{"formula": "Si substituting for Hf at the 180° domain wall on (010) in ferroelectric orthorhombic (Pca2_1) HfO2", "case": "with the tetragonal pattern reversed and the polar layers in register, which is locally Pbca, at -2% biaxial strain across the polar axis, charge 0, defect at (0, 0, 0) of the non-polar parent's cell, one defect per 52 Å² of wall", "xc": "r²SCAN+rVV10", "shortest bond length of Si at its most favourable position at the domain wall [angstrom]": 1.69, "QTAIM (Bader) net charge of Si at its lowest-energy position at the domain wall [e]": 3.29, "shortest Si bond length in the preferred domain [angstrom]": 1.69, "Si Bader charge in the more stable domain [e]": 3.29}